DFT results

•O=Al2 center near the interface of a-Al₂O₃ with single-layer MoS₂, 1.2 Å into the amorphous Al2O3 from interface 1, Fermi level at the VBM of monolayer MoS2, against H2 molecules; HISS (remark: one site in one model; includes a wider rearrangement of the stack; not checked against measurements); defect formation energy from the H-passivated site, charge state 0: 3.37 eV
Ge dangling bond back-bonded to three Ge atoms near the SiO₂/Ge(001) interface, 0.7 Å into Ge from interface 1, E_F = E_VBM(Ge), H₂ molecule reference; HSE06 (remark: one site in one model; not checked against measurements); defect formation energy from the H-passivated site, charge state +1: 1.26 eV; defect formation energy from the H-passivated site, charge state 0: 0.83 eV; defect formation energy from the H-passivated site, charge state -1: 0.79 eV